Computed values

[HISS] Mo₂AlSb₃ in No. 115: calculated band gap = 0.00 eV
[HSE06+D3] CaAgSCl in No. 166, lattice fixed to that of CaAgSeCl: calculated smallest direct gap = 2.913 eV
[HISS] Ag₂HgGeS₂Te₂ in No. 42: volume = 27.5 Å³/atom
[MACE-MPA-0 (machine-learned potential)] Hf3ZrCN3 in Pmmm: formation energy = -1.65 eV/atom
[r2SCAN meta-GGA] V₄ZnGeC₂ in No. 187: lattice constant a = 2.951 Å, lattice constant c = 12.53 Å, density = 6.428 g/cm³, mean distance to the nearest neighbour = 2.174 Å
[r2SCAN meta-GGA] TiCu3 in Fm-3m: formation energy = -0.07 eV/atom
[r2SCAN meta-GGA] Er2BiTe in R-3m, at 4.5 GPa: net magnetic moment = 1.35 μB/atom
[PET-MAD-S 1.6 (machine-learned potential)] RbPbSbBr₄Cl₂ in No. 5: formation energy = -1.30 eV/atom
[PET-OMAD-S (machine-learned potential)] AlVPd₂ in No. 123: shear modulus (Hill average) = 79.83 GPa, Young's modulus (Hill average) = 209.3 GPa, elastic constant C11 = 273.1 GPa, elastic constant C12 = 119.5 GPa, elastic constant C13 = 158.2 GPa, elastic constant C33 = 244.5 GPa
[HSE06 hybrid DFT] Zr₂Mo₂C₃Si in No. 44: calculated band gap = 0.00 eV
[r2SCAN meta-GGA] MgCd₂WO₆ in No. 146: volume = 11.6 Å³/atom
[PET-OMat-S (machine-learned potential)] NaAlTe₂ in No. 164: lowest optical phonon at the zone centre (negative if imaginary) = 83.20 cm⁻¹, mean lattice thermal conductivity at 300 K = 1.970 W/(m K), lattice thermal conductivity across the c axis at 300 K = 2.409 W/(m K), lattice thermal conductivity along the c axis at 300 K = 1.092 W/(m K), mean lattice thermal conductivity at 300 K with a single isotope of each element = 1.990 W/(m K)
[HSEsol] PtIr₂Cu in No. 123: lowest optical phonon at the zone centre (negative if imaginary) = 98.16 cm⁻¹
[r2SCAN+D3(BJ)] HfPt₃S₈ in No. 164, +3% equibiaxial strain in (0001): energy relative to the unstrained cell = 22.49 meV/atom, mean in-plane stress, positive in tension = 6.103 GPa
[vdW-DF-cx] Cu₂InAlS₃Se in No. 1: volume = 20.8 Å³/atom
[HLE17] MgHgO2 in C2/c: hole mass (harmonic mean over directions) = 1.413 m_e